A neutral Te vacancy (next to 2 In) in In2Ga2STe5 (space group Cm) (30-atom cell, from the pure elements) was studied in SG4 (remark: doubtful: it includes the strain energy of another functional's geometry), where its defect formation energy equals 0.80 eV.